Computed values

BaZnAlSi2(100) [No. 119] (4.4 Å slab) was studied in r2SCAN+SOC, where its work function φ equals 3.3 eV.
Within HSE06, La3Ir(100) [No. 62] (11.0 Å slab) is found to have a work function φ of 2.9 eV.
A (101) film of TaCu5 (about 10 Å thick ({301} on the underlying tetragonal axes), with Pt for the outermost Cu) was studied in rev-vdW-DF2, where its work function φ equals 5.4 eV.
K2Cd3SnP4(010) [No. 8] (6.4 Å slab) was studied in r²SCAN, where its work function φ equals 4.2 eV.